Calculated properties

At the a collision-limit estimate on PBE0-D3(BJ) level, the gas-phase reaction Ga(tBu)3 → Ga(tBu)2 + tBu (remark: not checked against measurements) shows an upper-bound log10 k(p→∞) at 200 °C, with k in s⁻¹ of -4.1, an upper-bound log10 k(p→∞) at 300 °C, with k in s⁻¹ of 0.3 and an upper-bound log10 k(p→∞) at 400 °C, with k in s⁻¹ of 3.4.

According to a collision-limit estimate on ωB97M(2)//PBE0-D3(BJ), the gas-phase reaction [Pb(OEt)2]2 → 2 Pb(OEt)2 (remark: not checked against measurements) has an upper-bound log10 k(p→∞) at 200 °C, with k in s⁻¹ of 0.4, an upper-bound log10 k(p→∞) at 300 °C, with k in s⁻¹ of 3.7 and an upper-bound log10 k(p→∞) at 400 °C, with k in s⁻¹ of 6.1.

According to a collision-limit estimate on CCSD(T)//PBE0-D3(BJ), the gas-phase reaction HfHCl3 → HfCl3 + H (remark: not checked against measurements) has an upper-bound log10 k(p→∞) at 200 °C, with k in s⁻¹ of -18.8, an upper-bound log10 k(p→∞) at 300 °C, with k in s⁻¹ of -12.7 and an upper-bound log10 k(p→∞) at 400 °C, with k in s⁻¹ of -8.4.

At the a collision-limit estimate on ωB97M(2)//PBE0-D3(BJ) level, the gas-phase reaction GeF3 → GeF2 + F (remark: not checked against measurements) shows an upper-bound log10 k(p→∞) at 200 °C, with k in s⁻¹ of -13.6, an upper-bound log10 k(p→∞) at 300 °C, with k in s⁻¹ of -8.3 and an upper-bound log10 k(p→∞) at 400 °C, with k in s⁻¹ of -4.6.

At the a collision-limit estimate on CCSD(T)//PBE0-D3(BJ) level, the gas-phase reaction CoCp(C2Me2)(CO) → CoCp(CO) + butyne (C2Me2: 2-butyne, butyne: 2-butyne) (remark: not checked against measurements; a large T1 diagnostic) shows an upper-bound log10 k(p→∞) at 200 °C, with k in s⁻¹ of 4.7, an upper-bound log10 k(p→∞) at 300 °C, with k in s⁻¹ of 7.2 and an upper-bound log10 k(p→∞) at 400 °C, with k in s⁻¹ of 9.0.

According to a collision-limit estimate on r2SCAN-D4//PBE0-D3(BJ), the gas-phase reaction ZnMe(NiPr2) → ZnMe + NiPr2 (remark: not checked against measurements) has an upper-bound log10 k(p→∞) at 200 °C, with k in s⁻¹ of -12.5, an upper-bound log10 k(p→∞) at 300 °C, with k in s⁻¹ of -7.0 and an upper-bound log10 k(p→∞) at 400 °C, with k in s⁻¹ of -3.2.

According to a collision-limit estimate on ωB97M-V//PBE0-D3(BJ), the gas-phase reaction InCl3(NH3) → InCl3 + NH3 (remark: not checked against measurements) has an upper-bound log10 k(p→∞) at 200 °C, with k in s⁻¹ of 3.7, an upper-bound log10 k(p→∞) at 300 °C, with k in s⁻¹ of 6.0 and an upper-bound log10 k(p→∞) at 400 °C, with k in s⁻¹ of 7.6.

At the a collision-limit estimate on ωB97M-V//PBE0-D3(BJ) level, the gas-phase reaction Fe(CO)4(NH3) → Fe(CO)4 + NH3 (remark: not checked against measurements; unsure, as CCSD(T) disagrees; a ground state's spin is unsure) shows an upper-bound log10 k(p→∞) at 200 °C, with k in s⁻¹ of 9.2, an upper-bound log10 k(p→∞) at 300 °C, with k in s⁻¹ of 10.9 and an upper-bound log10 k(p→∞) at 400 °C, with k in s⁻¹ of 12.0.

At the a collision-limit estimate on r2SCAN-D4//PBE0-D3(BJ) level, the gas-phase reaction Li(NH2) → Li + NH2 (remark: not checked against measurements) shows an upper-bound log10 k(p→∞) at 200 °C, with k in s⁻¹ of -15.2, an upper-bound log10 k(p→∞) at 300 °C, with k in s⁻¹ of -9.8 and an upper-bound log10 k(p→∞) at 400 °C, with k in s⁻¹ of -6.0.

According to a collision-limit estimate on PBE0-D3(BJ), the gas-phase reaction [Hf(SiH3)4]2 → 2 Hf(SiH3)4 (remark: not checked against measurements) has an upper-bound log10 k(p→∞) at 200 °C, with k in s⁻¹ of -29.2, an upper-bound log10 k(p→∞) at 300 °C, with k in s⁻¹ of -19.7 and an upper-bound log10 k(p→∞) at 400 °C, with k in s⁻¹ of -13.0.

At the a collision-limit estimate on PBE0-D3(BJ) level, the gas-phase reaction SiMe3(SiCl3) → SiMe3 + SiCl3 (remark: not checked against measurements) shows an upper-bound log10 k(p→∞) at 200 °C, with k in s⁻¹ of -17.5, an upper-bound log10 k(p→∞) at 300 °C, with k in s⁻¹ of -11.0 and an upper-bound log10 k(p→∞) at 400 °C, with k in s⁻¹ of -6.5.

At the a collision-limit estimate on r2SCAN-D4//PBE0-D3(BJ) level, the gas-phase reaction GaF3(NH3) → GaF3 + NH3 (remark: not checked against measurements) shows an upper-bound log10 k(p→∞) at 200 °C, with k in s⁻¹ of -0.1, an upper-bound log10 k(p→∞) at 300 °C, with k in s⁻¹ of 2.9 and an upper-bound log10 k(p→∞) at 400 °C, with k in s⁻¹ of 5.0.

At the a collision-limit estimate on r2SCAN-D4//PBE0-D3(BJ) level, the gas-phase reaction GeMe → Ge + Me (remark: not checked against measurements) shows an upper-bound log10 k(p→∞) at 200 °C, with k in s⁻¹ of -10.9, an upper-bound log10 k(p→∞) at 300 °C, with k in s⁻¹ of -6.3 and an upper-bound log10 k(p→∞) at 400 °C, with k in s⁻¹ of -3.0.

At the a collision-limit estimate on PBE0-D3(BJ) level, the gas-phase reaction Si(OtBu)4 → Si(OtBu)3 + OtBu (remark: not checked against measurements) shows an upper-bound log10 k(p→∞) at 200 °C, with k in s⁻¹ of -33.8, an upper-bound log10 k(p→∞) at 300 °C, with k in s⁻¹ of -24.1 and an upper-bound log10 k(p→∞) at 400 °C, with k in s⁻¹ of -17.3.

According to a collision-limit estimate on ωB97M-V//PBE0-D3(BJ), the gas-phase reaction B(NMe2)(OiPr)2 → B(OiPr)2 + NMe2 (remark: not checked against measurements) has an upper-bound log10 k(p→∞) at 200 °C, with k in s⁻¹ of -32.2, an upper-bound log10 k(p→∞) at 300 °C, with k in s⁻¹ of -23.0 and an upper-bound log10 k(p→∞) at 400 °C, with k in s⁻¹ of -16.5.

At the a collision-limit estimate on r2SCAN-D4//PBE0-D3(BJ) level, the gas-phase reaction InCl2(Me-amd) → InCl(Me-amd) + Cl (Me-amd: N,N'-dimethylacetamidinato) (remark: not checked against measurements) shows an upper-bound log10 k(p→∞) at 200 °C, with k in s⁻¹ of -25.7, an upper-bound log10 k(p→∞) at 300 °C, with k in s⁻¹ of -18.3 and an upper-bound log10 k(p→∞) at 400 °C, with k in s⁻¹ of -13.0.

According to a collision-limit estimate on CCSD(T)//PBE0-D3(BJ), the gas-phase reaction Pt(MeCp)Me3 → Pt(MeCp)Me2 + Me (remark: not checked against measurements) has an upper-bound log10 k(p→∞) at 200 °C, with k in s⁻¹ of -5.8, an upper-bound log10 k(p→∞) at 300 °C, with k in s⁻¹ of -1.5 and an upper-bound log10 k(p→∞) at 400 °C, with k in s⁻¹ of 1.5.

At the a collision-limit estimate on PBE0-D3(BJ) level, the gas-phase reaction Zn(iBu)2 → Zn(iBu) + iBu (remark: not checked against measurements) shows an upper-bound log10 k(p→∞) at 200 °C, with k in s⁻¹ of -9.8, an upper-bound log10 k(p→∞) at 300 °C, with k in s⁻¹ of -4.4 and an upper-bound log10 k(p→∞) at 400 °C, with k in s⁻¹ of -0.6.

According to a collision-limit estimate on ωB97M(2)//PBE0-D3(BJ), the gas-phase reaction ZnMeI → ZnMe + I (remark: not checked against measurements) has an upper-bound log10 k(p→∞) at 200 °C, with k in s⁻¹ of -21.3, an upper-bound log10 k(p→∞) at 300 °C, with k in s⁻¹ of -14.7 and an upper-bound log10 k(p→∞) at 400 °C, with k in s⁻¹ of -10.1.

At the a collision-limit estimate on ωB97M(2)//PBE0-D3(BJ) level, the gas-phase reaction InMe2(OSiMe3) → InMe2 + OSiMe3 (remark: not checked against measurements) shows an upper-bound log10 k(p→∞) at 200 °C, with k in s⁻¹ of -27.0, an upper-bound log10 k(p→∞) at 300 °C, with k in s⁻¹ of -18.8 and an upper-bound log10 k(p→∞) at 400 °C, with k in s⁻¹ of -13.1.

According to a collision-limit estimate on ωB97M-V//PBE0-D3(BJ), the gas-phase reaction PtF5 → PtF4 + F (remark: not checked against measurements; unsure, as CCSD(T) disagrees; spin-orbit coupling is treated only roughly) has an upper-bound log10 k(p→∞) at 200 °C, with k in s⁻¹ of 2.9, an upper-bound log10 k(p→∞) at 300 °C, with k in s⁻¹ of 5.3 and an upper-bound log10 k(p→∞) at 400 °C, with k in s⁻¹ of 7.0.

According to a collision-limit estimate on ωB97M(2)//PBE0-D3(BJ), the gas-phase reaction GeH3 → GeH2 + H (remark: not checked against measurements) has an upper-bound log10 k(p→∞) at 200 °C, with k in s⁻¹ of -10.7, an upper-bound log10 k(p→∞) at 300 °C, with k in s⁻¹ of -6.0 and an upper-bound log10 k(p→∞) at 400 °C, with k in s⁻¹ of -2.7.

At the a collision-limit estimate on ωB97M-V//PBE0-D3(BJ) level, the gas-phase reaction HfCp(NMe2)3 → Hf(NMe2)3 + Cp (remark: not checked against measurements) shows an upper-bound log10 k(p→∞) at 200 °C, with k in s⁻¹ of -26.8, an upper-bound log10 k(p→∞) at 300 °C, with k in s⁻¹ of -18.6 and an upper-bound log10 k(p→∞) at 400 °C, with k in s⁻¹ of -12.8.

According to a collision-limit estimate on PBE0-D3(BJ), the gas-phase reaction SiF(NMe2)3 → Si(NMe2)3 + F (remark: not checked against measurements) has an upper-bound log10 k(p→∞) at 200 °C, with k in s⁻¹ of -54.2, an upper-bound log10 k(p→∞) at 300 °C, with k in s⁻¹ of -41.6 and an upper-bound log10 k(p→∞) at 400 °C, with k in s⁻¹ of -32.8.

According to a collision-limit estimate on CCSD(T)//PBE0-D3(BJ), the gas-phase reaction PMe2(NHMe) → PMe2 + NHMe (remark: not checked against measurements) has an upper-bound log10 k(p→∞) at 200 °C, with k in s⁻¹ of -15.4, an upper-bound log10 k(p→∞) at 300 °C, with k in s⁻¹ of -9.4 and an upper-bound log10 k(p→∞) at 400 °C, with k in s⁻¹ of -5.2.

According to a collision-limit estimate on PBE0-D3(BJ), the gas-phase reaction CoCp(vtms)(CO) → CoCp(CO) + SiMe3(vinyl) (vtms: vinyltrimethylsilane) (remark: not checked against measurements) has an upper-bound log10 k(p→∞) at 200 °C, with k in s⁻¹ of 10.6 and an upper-bound log10 k(p→∞) at 300 °C, with k in s⁻¹ of 12.4.

At the a collision-limit estimate on ωB97M(2)//PBE0-D3(BJ) level, the gas-phase reaction Si(NMe2)3(OtBu) → Si(NMe2)2(OtBu) + NMe2 (remark: not checked against measurements) shows an upper-bound log10 k(p→∞) at 200 °C, with k in s⁻¹ of -25.7, an upper-bound log10 k(p→∞) at 300 °C, with k in s⁻¹ of -17.6 and an upper-bound log10 k(p→∞) at 400 °C, with k in s⁻¹ of -12.0.

According to a collision-limit estimate on CCSD(T)//PBE0-D3(BJ), the gas-phase reaction IrBr3 → IrBr2 + Br (remark: not checked against measurements; a ground state's spin is unsure; spin-orbit coupling is treated only roughly; the program warned about an electronic state) has an upper-bound log10 k(p→∞) at 200 °C, with k in s⁻¹ of -3.1, an upper-bound log10 k(p→∞) at 300 °C, with k in s⁻¹ of 0.1 and an upper-bound log10 k(p→∞) at 400 °C, with k in s⁻¹ of 2.3.

According to a collision-limit estimate on ωB97M-V//PBE0-D3(BJ), the gas-phase reaction ZnMeF → ZnF + Me (remark: not checked against measurements) has an upper-bound log10 k(p→∞) at 200 °C, with k in s⁻¹ of -17.7, an upper-bound log10 k(p→∞) at 300 °C, with k in s⁻¹ of -11.5 and an upper-bound log10 k(p→∞) at 400 °C, with k in s⁻¹ of -7.1.

At the a collision-limit estimate on CCSD(T)//PBE0-D3(BJ) level, the gas-phase reaction Ti(SiCl3)Cl3 → TiCl3 + SiCl3 (remark: not checked against measurements) shows an upper-bound log10 k(p→∞) at 200 °C, with k in s⁻¹ of -0.4, an upper-bound log10 k(p→∞) at 300 °C, with k in s⁻¹ of 3.1 and an upper-bound log10 k(p→∞) at 400 °C, with k in s⁻¹ of 5.6.

At the a collision-limit estimate on ωB97M-V//PBE0-D3(BJ) level, the gas-phase reaction GeCl2 → GeCl + Cl (remark: not checked against measurements) shows an upper-bound log10 k(p→∞) at 200 °C, with k in s⁻¹ of -27.7, an upper-bound log10 k(p→∞) at 300 °C, with k in s⁻¹ of -20.1 and an upper-bound log10 k(p→∞) at 400 °C, with k in s⁻¹ of -14.8.

According to a collision-limit estimate on PBE0-D3(BJ), the gas-phase reaction GeCl(NH2)3 → Ge(NH2)3 + Cl (remark: not checked against measurements) has an upper-bound log10 k(p→∞) at 200 °C, with k in s⁻¹ of -28.3, an upper-bound log10 k(p→∞) at 300 °C, with k in s⁻¹ of -20.4 and an upper-bound log10 k(p→∞) at 400 °C, with k in s⁻¹ of -14.9.